Calculated properties

SevenNet-0 (machine-learned potential) run on In₄PAsSb₂ (R3m), +2% biaxial strain in the (0001) plane finished: strain energy = 4.555 meV per atom, average in-plane normal stress (+ tensile, − compressive) = 1.138 GPa
GFN1-xTB (tight binding) run on SnSi7C8 (P3m1), +1.5% shear strain between [0001] and [1-100] finished: strain energy = 0.805 meV per atom, shear stress = 1.493 GPa
PET-OMat-S (machine-learned potential) run on ZnLiP (F4̄3m), +1% uniaxial strain along [001] finished: strain energy = 0.613 meV per atom, longitudinal stress in uniaxial tension (+) or compression (−) = 1.241 GPa
PBE run on InSb-I, +0.5% uniaxial strain along [001] finished: strain energy = 0.086 meV per atom, longitudinal stress in uniaxial tension (+) or compression (−) = 0.162 GPa